Computed values

low-density a-InGaZnO4 (ρ = 5.24 g/cm³), O atom (bonded to 1 In, 1 Ga and 1 Zn at 1.92 to 2.17 Å), pristine structure from quench run 2 | r2SCAN with semicore states (remark: such values missed their lab check; a learned potential made the glass) | quadrupole coupling C_Q of ¹⁷O: 3.71 MHz
a free-standing (111) film of 5 cation layers cut from monoclinic (P21/c) HfO2, with 2 × (O replaced by NH) on each face per 49 Å² cell | r2SCAN+rVV10 (remark: not checked against measurements) | surface stress along the cell's 7.26 Å edge (positive if tensile): 4.18 N/m | surface stress perpendicular to the cell's 7.26 Å edge (positive if tensile): 1.92 N/m | magnitude of the shear surface stress along the cell's 7.26 Å edge: 1.51 N/m